orthorhombic cobalt(III) phosphate (#33) was studied in HSE06, where its calculated band gap equals 3.18 eV.
monoclinic CCsO3 (#14) was studied in r²SCAN, where its calculated band gap equals 4.91 eV.
Within HSE06, Np3S5 (Pnma) is found to have a calculated band gap of 1.15 eV.
tetragonal Bi8Ni3Sr4 (#115) was studied in r2SCAN+rVV10, where its calculated band gap equals 0.00 eV.
Within HSE06, rhombohedral Au3Bi2Rb3 (#166) is found to have a calculated band gap of 1.36 eV.
C14H14N2O (P-1) was studied in HSE06, where its calculated band gap equals 2.83 eV.
Within r²SCAN, orthorhombic GaY2Zn3 (#25) is found to have a calculated band gap of 0.00 eV.
Within r²SCAN, tetragonal Ag2AlS4Sn (#82) is found to have a calculated band gap of 0.00 eV.
Within HSE06, orthorhombic EuRbSe3Zn (#63) is found to have a calculated band gap of 0.46 eV.
Within HSE06, monoclinic MnO8P2Sr (#12) is found to have a calculated band gap of 3.31 eV.
Within r2SCAN+rVV10, hexagonal HP3Sr5 (#193) is found to have a calculated band gap of 1.17 eV.
monoclinic Fe4MoO15Sr5 (#12) was studied in r2SCAN+U, where its calculated band gap equals 0.17 eV.
Within r²SCAN, hexagonal As3Ir6SiSr (#187) is found to have a calculated band gap of 0.00 eV.
orthorhombic cesium trifluorostannate (#62) was studied in HSE06, where its calculated band gap equals 4.72 eV.
trigonal ordered MoTe0.5Se0.5S (#156) was studied in HSE06, where its calculated band gap equals 0.00 eV.
Within r2SCAN+U, monoclinic CuLa2MnO6 (#12) is found to have a calculated band gap of 0.38 eV.